Within HSEsol, the (110) tetragonal ordered PbS0.5Se0.5 surface (space group P4/mmm) (d_slab = 6.0 Å) is found to have an E_vac − E_VBM of 4.8 eV.

Within DFT-r2SCAN, the (11-20) trigonal zinc tin nitride surface (space group P3m1) (d_slab = 6.8 Å) is found to have an E_vac − E_VBM of 5.3 eV.

Within HSE06@PBE, the (010) monoclinic lithium metaborate surface (space group P2_1/c) (d_slab = 4.4 Å) is found to have an E_vac − E_VBM of 8.7 eV.

Within DFT (LDA), an atomically thin sheet of rhombohedral GeSb2Se2Te2 (space group R3m) (1 monolayer) (remark: doubtful) is found to have an E_vac − E_VBM of 5.2 eV.

the (10-10) 6H-zinc sulphide surface (d_slab = 11.1 Å) was studied in DFT (LDA), where its E_vac − E_VBM equals 5.3 eV. In the lab, ZnS (phase not stated) shows an ionisation energy of 7.5 eV (photothreshold).

Within DFT-r2SCAN, the (100) surface of In2BSb3 (space group Imm2) (6.3 Å film) is found to have an E_vac − E_VBM of 4.7 eV.

Within HSEsol, the (11-20) wurtzite indium(III) antimonide surface (space group P6_3mc) (d_slab = 7.0 Å) is found to have an E_vac − E_VBM of 5.4 eV. In the lab, InSb (F-43m) shows an ionisation energy of 4.77 eV (photothreshold).

Within r²SCAN+D4, the (11-20) CuPt-ordered In0.5Ga0.5As surface (space group R3m) (d_slab = 12.5 Å) is found to have an E_vac − E_VBM of 5.1 eV.